Simulation summary

## gaseous WO2Me2⁺, doublet, cation of: dimethyldioxotungsten
ωB97X-D3(BJ) results
O–W–O angle: 106 degrees